Simulation summary

r²SCAN with HSE06's shift gives amorphous IGZO (In:Ga:Zn = 65:18:17) (remark: a learned potential made the glass) a refractive index at 633 nm of 2.101.